Calculated properties

r2SCAN meta-GGA run on carbon [Fd-3m], (111)[11-2] shear at a constant hydrostatic pressure of 8 GPa, other stress components relaxed, stress and strain relative to the hydrostatic state finished: true shear stress (at 21% shear strain) = 85.7 GPa, true shear stress (at 24.5% shear strain) = 92.8 GPa, true shear stress (at 28% shear strain) = 97.7 GPa, true shear stress (at 31.5% shear strain) = 100.9 GPa, true shear stress (at 32.6% shear strain) = 101.1 GPa, true shear stress (at 33.2% shear strain) = 101.2 GPa